Simulation summary

PBEsol on HSE06 geometries run on monoclinic ZrO2, O vacancy next to substitutional Ga on the Zr site, charge +2, spin 1/2, on the O site with 3 Zr at a mean 2.09 Å, about C1 symmetry, nucleus: Zr with 7 O at 2.04 to 2.28 Å, 4.7 Å from the atom with the most spin (remark: the isotropic part lacks core polarization) finished: axial ⁹¹Zr hyperfine coupling b (A∥ = a + 2b) = -1.99 MHz